First-principles data

TaSe5 in Cmcm, No. 63, (100) in-plane biaxial strain of -1%
functional: rVV10
volume per atom: 25.3 Å^3/atom

SbSiSe in P4/nmm, No. 129
functional: LDA (VWN)
density of electronic states g(E) within roughly 0.2 eV on either side of the Fermi level: 0.577 states/eV per atom

21H-carborundum
functional: DFT-r2SCAN
ε_s: 9.9
observed: SiC (phase not stated): static permittivity = 10 (labelled high frequency)

CrAl3 in I4/mmm
functional: DFT-PBEsol
remark: not the ground state
a: 3.791 Å
unit cell dimension c: 15.95 Å
density: 3.852 g/cm^3
avg. NN distance r_NN: 2.681 Å
minimum distance from Cr to its nearest neighbors: 2.681 Å
d_max from Cr to its first coordination shell: 2.765 Å